At the rVV10 level, C6H5FN2S2 in P21/c shows a min. optical phonon freq. at Γ (imag. as negative) of 19.54 cm^-1.
According to MACE-MPA-0 (machine-learned potential), YbCuIn2 in Cmcm has a min. optical phonon freq. at Γ (imag. as negative) of 53.35 cm^-1.
According to PET-OMat-S (machine-learned potential), TaRuNi$_{2}$O$_{6}$ in R3 has a min. optical phonon freq. at Γ (imag. as negative) of 134.0 cm^-1.
At the DFT (PBEsol) level, Rh$_{2}$BaS$_{6}$ in P-31m shows a min. optical phonon freq. at Γ (imag. as negative) of -79.94 cm^-1.
At the PET-OMat-S (machine-learned potential) level, CuHfZr in P4/mmm shows a min. optical phonon freq. at Γ (imag. as negative) of 62.15 cm^-1.
At the HSE06+D3 level, C$_{8}$H$_{4}$N$_{2}$Se$_{2}$ in P2$_{1}$/c shows a min. optical phonon freq. at Γ (imag. as negative) of 30.52 cm^-1.
At the MACE-MPA-0 (machine-learned potential) level, BiAsO4 in I41/amd shows a min. optical phonon freq. at Γ (imag. as negative) of 68.66 cm^-1.
At the PET-MAD-S 1.6+D3(BJ) (machine-learned potential) level, C$_{2}$H$_{8}$FN$_{4}$O$_{4}$P in Cc (at 3 GPa) shows a min. optical phonon freq. at Γ (imag. as negative) of 37.11 cm^-1.
According to EAM (force field), Ag$_{2}$Co$_{3}$Ti$_{2}$ in R3m has a min. optical phonon freq. at Γ (imag. as negative) of 47.76 cm^-1.
According to EAM (force field), CuPd$_{9}$Fe$_{2}$ in P4/mmm has a min. optical phonon freq. at Γ (imag. as negative) of 72.81 cm^-1.
At the r2SCAN meta-GGA level, Hg$_{3}$BeS$_{2}$Te$_{2}$ in R3m shows a min. optical phonon freq. at Γ (imag. as negative) of 10.63 cm^-1.
At the PET-OMAD-S (machine-learned potential) level, La$_{4}$SbP$_{2}$S in P2/m shows a min. optical phonon freq. at Γ (imag. as negative) of 60.29 cm^-1.
At the DFT (PBEsol) level, BiLiO$_{2}$ in P6$_{3}$/mmc shows a min. optical phonon freq. at Γ (imag. as negative) of -36.55 cm^-1, an average electronic part of the relative permittivity of 5.134, an absorption edge at α = 10 μm⁻¹ of 2.512 eV, a reflectance at 589 nm of 22.36 %, a refractive index at 589 nm of 2.794 and an absorption index k at 589 nm of 0.011.
According to DFT (PBEsol), a sheet of HfZrS2Te2 (+1.5% uniaxial strain in its plane, at right angles to a shortest lattice vector) has a min. optical phonon freq. at Γ (imag. as negative) of 54.80 cm^-1.
At the MACE-MPA-0 (machine-learned potential) level, La$_{3}$B$_{2}$C$_{2}$As$_{2}$ in C2/m shows a min. optical phonon freq. at Γ (imag. as negative) of 60.79 cm^-1.
According to HSE06+D3, C6H6N2O2 in Pna21 (at 4 GPa) has a min. optical phonon freq. at Γ (imag. as negative) of 34.58 cm^-1.
According to PET-OMat-S (machine-learned potential), In2GeF6 in C2/m has a min. optical phonon freq. at Γ (imag. as negative) of 33.34 cm^-1.
According to DFT (PBEsol), Cd$_{3}$BeTeS$_{3}$ in Amm2 has a min. optical phonon freq. at Γ (imag. as negative) of 41.30 cm^-1, an absorption edge at α = 10 μm⁻¹ of 2.762 eV, a reflectance at 589 nm of 24.04 %, a refractive index at 589 nm of 2.906, an absorption index k at 589 nm of 0.214 and a refractive index at 193 nm of 2.000.
According to DFT (PBEsol), NiCuCoTi in F-43m has a min. optical phonon freq. at Γ (imag. as negative) of 105.7 cm^-1.
According to CHGNet 0.3.0 (machine-learned potential), Sn$_{2}$GaNiO$_{6}$ in R3 has a min. optical phonon freq. at Γ (imag. as negative) of 92.68 cm^-1.
At the PET-OMat-S (machine-learned potential) level, CuCo in R-3m shows a min. optical phonon freq. at Γ (imag. as negative) of 126.7 cm^-1.
At the GFN1-xTB (tight binding) level, SnSi7 in P-4m2 shows a min. optical phonon freq. at Γ (imag. as negative) of 59.61 cm^-1.
At the MACE-MPA-0 (machine-learned potential) level, orthorhombic Ba4Sr6PdRh in Pmmm shows a min. optical phonon freq. at Γ (imag. as negative) of 16.60 cm^-1.
At the DFT (PBEsol) level, In$_{2}$PtIrMg$_{4}$ in P-6m2 shows a min. optical phonon freq. at Γ (imag. as negative) of 53.91 cm^-1.